DFT results

charge-compensated Y-doped tetragonal Hf0.75Zr0.25O2 (P42/nmc) with Y on 12.5% of cation sites and vacancies on 3.12% of O sites, zero pressure, one Hf21Zr7Y4O62 SQS | LDA | smallest pseudocubic lattice constant: 5.051 angstrom | length of the middle pseudocubic axis: 5.052 angstrom | length of the longest pseudocubic cell edge: 5.069 angstrom
Gd:Hf0.75Zr0.25O2 in the antipolar Pbca phase, 12.5 cation% Gd, with compensating V_O on 3.12% of O sites, zero pressure, one Hf21Zr7Gd4O62 SQS | r2SCAN+rVV10 (remark: not checked against measurements) | smallest pseudocubic lattice constant: 5.060 angstrom | length of the middle pseudocubic axis: 5.125 angstrom | length of the longest pseudocubic cell edge: 5.262 angstrom
Hf0.5Zr0.5O2 in the tetragonal P42/nmc phase with 12.5% lanthanum and 6.25% molybdenum substitution on the cation sublattice, zero pressure, one Hf13Zr13La4Mo2O64 SQS | PBEsol (remark: not checked against measurements; the tetragonal cell is distorted, and is tetragonal only on average) | smallest pseudocubic lattice constant: 5.138 angstrom | length of the middle pseudocubic axis: 5.144 angstrom | length of the longest pseudocubic cell edge: 5.298 angstrom
antipolar orthorhombic (Pbca) ZrO2 with Be on 3.12% of the cation sites and compensating vacancies on 1.56% of the O sites, clamped to the polar phase's (001) plane at -2% biaxial strain, in its own lowest orientation, one quasi-random Zr31BeO63 cell | LDA (remark: not checked against measurements) | smallest pseudocubic lattice constant: 4.934 angstrom | length of the middle pseudocubic axis: 5.104 angstrom | length of the longest pseudocubic cell edge: 5.212 angstrom
Al:ZrO2 in the antipolar Pbca phase, 12.5 cation% Al, with compensating V_O on 3.12% of O sites, lattice-matched to the polar phase's (111) plane under -2% biaxial strain, own minimum-energy orientation, cation disorder from a single Zr28Al4O62 SQS | r2SCAN (remark: not checked against measurements) | smallest pseudocubic lattice constant: 4.994 angstrom | length of the middle pseudocubic axis: 5.045 angstrom | length of the longest pseudocubic cell edge: 5.172 angstrom
tetragonal (P42/nmc) Hf0.5Zr0.5O2 with La on 9.38% of the cation sites and P on 9.38% of the cation sites, stress-free, one quasi-random Hf13Zr13La3P3O64 cell | r2SCAN (remark: not checked against measurements; the tetragonal cell is distorted, and is tetragonal only on average) | smallest pseudocubic lattice constant: 5.163 angstrom | length of the middle pseudocubic axis: 5.163 angstrom | length of the longest pseudocubic cell edge: 5.236 angstrom
HfO2 in the orthorhombic Pbcn structure with 3.12% Si and 3.12% Sn substitution on the cation sublattice, zero pressure, one Hf30SiSnO64 SQS | LDA (remark: not checked against measurements) | smallest pseudocubic lattice constant: 4.868 angstrom | length of the middle pseudocubic axis: 5.115 angstrom | length of the longest pseudocubic cell edge: 5.599 angstrom
polar orthorhombic (Pca21) HfO2 with Gd on 6.25% of the cation sites and compensating vacancies on 1.56% of the O sites, lattice-matched to the polar phase's (111) plane under -3% biaxial strain, own minimum-energy orientation, cation disorder from a single Hf30Gd2O63 SQS | r2SCAN+rVV10 (remark: not checked against measurements) | smallest pseudocubic lattice constant: 5.009 angstrom | length of the middle pseudocubic axis: 5.046 angstrom | length of the longest pseudocubic cell edge: 5.182 angstrom
monoclinic (P21/c) Hf0.5Zr0.5O2 with Sc on 3.12% of the cation sites and H on 1.56% of the anion sites, stress-free, one quasi-random Zr16Hf15ScO63H cell | HSE06 (remark: not checked against measurements) | smallest pseudocubic lattice constant: 5.139 angstrom | length of the middle pseudocubic axis: 5.181 angstrom | length of the longest pseudocubic cell edge: 5.309 angstrom
C-doped m-Hf0.5Zr0.5O2 (P21/c), 3.12% of anion sites substituted, with 3.12% compensating O vacancies, zero pressure, one Hf16Zr16C2O60 SQS | r2SCAN (remark: not checked against measurements) | smallest pseudocubic lattice constant: 5.144 angstrom | length of the middle pseudocubic axis: 5.214 angstrom | length of the longest pseudocubic cell edge: 5.321 angstrom
antipolar Pbca polymorph of Hf0.5Zr0.5O2 co-substituted with lanthanum (6.25% of metal sites) and gadolinium (6.25% of metal sites) and compensated by oxygen vacancies (3.12% of oxygen sites), zero pressure, one Hf14Zr14La2Gd2O62 SQS | LDA (remark: not checked against measurements) | smallest pseudocubic lattice constant: 5.039 angstrom | length of the middle pseudocubic axis: 5.100 angstrom | length of the longest pseudocubic cell edge: 5.228 angstrom
Hf0.5Zr0.5O2 + 6.25 at.% Y + 6.25 at.% P (cation basis), orthorhombic Pbca, antipolar, zero pressure, one Hf14Zr14Y2P2O64 SQS | LDA (remark: not checked against measurements) | smallest pseudocubic lattice constant: 5.016 angstrom | length of the middle pseudocubic axis: 5.045 angstrom | length of the longest pseudocubic cell edge: 5.183 angstrom
HfO2 in the orthorhombic Pbcn structure with 6.25% Sc and 3.12% W substitution on the cation sublattice, zero pressure, one Hf29Sc2WO64 SQS | r2SCAN+rVV10 (remark: not checked against measurements) | smallest pseudocubic lattice constant: 4.888 angstrom | length of the middle pseudocubic axis: 5.199 angstrom | length of the longest pseudocubic cell edge: 5.713 angstrom
HfO2 + 12.5 at.% Y + 6.25 at.% W (cation basis), orthorhombic Pbca, antipolar, zero pressure, one Hf26Y4W2O64 SQS | LDA (remark: not checked against measurements) | smallest pseudocubic lattice constant: 4.980 angstrom | length of the middle pseudocubic axis: 5.030 angstrom | length of the longest pseudocubic cell edge: 5.197 angstrom
polar orthorhombic (Pca21) HfO2 with Ba on 6.25% of the cation sites and compensating vacancies on 3.12% of the O sites, clamped to the polar phase's (001) plane at 0% biaxial strain, in its own lowest orientation, one quasi-random Hf30Ba2O62 cell | r2SCAN (remark: not checked against measurements) | smallest pseudocubic lattice constant: 5.030 angstrom | length of the middle pseudocubic axis: 5.121 angstrom | length of the longest pseudocubic cell edge: 5.295 angstrom
P42/nmc Hf0.5Zr0.5O2 containing 3.12 cation% Sr, compensating O vacancies on 1.56% and further uncompensated O vacancies on 1.56% of the O sites, zero pressure, one Zr16Hf15SrO62 SQS | HSE06 (remark: not checked against measurements; the tetragonal cell is distorted, and is tetragonal only on average) | smallest pseudocubic lattice constant: 5.096 angstrom | length of the middle pseudocubic axis: 5.098 angstrom | length of the longest pseudocubic cell edge: 5.175 angstrom
Y,Cl-codoped t-Hf0.5Zr0.5O2 (P42/nmc) with 6.25% Y on the cation sublattice and 3.12% Cl on the anion sublattice, zero pressure, one Hf15Zr15Y2O62Cl2 SQS | HSE06 (remark: not checked against measurements; the tetragonal cell is distorted, and is tetragonal only on average) | smallest pseudocubic lattice constant: 5.129 angstrom | length of the middle pseudocubic axis: 5.133 angstrom | length of the longest pseudocubic cell edge: 5.286 angstrom
Ba:Hf0.5Zr0.5O2 in the antipolar Pbca phase, 3.12 cation% Ba, with compensating V_O on 1.56% of O sites, lattice-matched to the polar phase's (111) plane under -2% biaxial strain, own minimum-energy orientation, cation disorder from a single Zr16Hf15BaO63 SQS | LDA (remark: not checked against measurements) | smallest pseudocubic lattice constant: 4.945 angstrom | length of the middle pseudocubic axis: 5.018 angstrom | length of the longest pseudocubic cell edge: 5.174 angstrom
polar orthorhombic (Pca21) Hf0.5Zr0.5O2 with Sr on 6.25% of the cation sites and compensating vacancies on 3.12% of the O sites, lattice-matched to the polar phase's (001) plane under 0% biaxial strain, own minimum-energy orientation, cation disorder from a single Hf15Zr15Sr2O62 SQS | LDA (remark: not checked against measurements) | smallest pseudocubic lattice constant: 5.002 angstrom | length of the middle pseudocubic axis: 5.063 angstrom | length of the longest pseudocubic cell edge: 5.219 angstrom
polar orthorhombic (Pca21) HfO2 with Sc on 6.25% of the cation sites and compensating vacancies on 1.56% of the O sites, lattice-matched to the polar phase's (111) plane under -3% biaxial strain, own minimum-energy orientation, cation disorder from a single Hf30Sc2O63 SQS | r2SCAN+rVV10 (remark: not checked against measurements) | smallest pseudocubic lattice constant: 4.973 angstrom | length of the middle pseudocubic axis: 5.007 angstrom | length of the longest pseudocubic cell edge: 5.154 angstrom
Y:HfO2 in the antipolar Pbca phase with 12.5% cation-site substitution and compensating vacancies on 3.12% of the O sublattice, dopants filling adjacent polar-phase (010) cation planes in turn, relaxed lattice, Hf28Y4O62 simulation cell | LDA | smallest pseudocubic lattice constant: 5.016 angstrom | length of the middle pseudocubic axis: 5.057 angstrom | length of the longest pseudocubic cell edge: 5.175 angstrom
non-polar orthorhombic (Pbcn) Hf0.5Zr0.5O2 with Se on 6.25% of the anion sites, zero pressure, one Hf16Zr16O60Se4 SQS | r2SCAN (remark: not checked against measurements) | smallest pseudocubic lattice constant: 5.055 angstrom | length of the middle pseudocubic axis: 5.293 angstrom | length of the longest pseudocubic cell edge: 5.764 angstrom
HfO2 in the tetragonal P42/nmc phase with 3.12% scandium and 3.12% phosphorus substitution on the cation sublattice, zero pressure, one Hf30ScPO64 SQS | LDA (remark: not checked against measurements) | smallest pseudocubic lattice constant: 5.004 angstrom | length of the middle pseudocubic axis: 5.005 angstrom | length of the longest pseudocubic cell edge: 5.085 angstrom
antipolar Pbca Hf0.5Zr0.5O2 co-doped with 3.12% Y on the cation sublattice and 1.56% H on the anion sublattice, zero pressure, one Zr16Hf15YO63H SQS | r2SCAN (remark: not checked against measurements) | smallest pseudocubic lattice constant: 5.034 angstrom | length of the middle pseudocubic axis: 5.091 angstrom | length of the longest pseudocubic cell edge: 5.253 angstrom